First-principles data

Calculations on randomly placed Nb atoms on Mo sites in Mo (Im-3m) (12.0 per 100 lattice sites) with PBEsol yield a smallest nearest-neighbour separation between niobium atoms of 2.73 Å, a minimum Nb–Mo nearest-neighbor distance of 2.68 Å and a smallest nearest-neighbour separation between molybdenum atoms of 2.66 Å.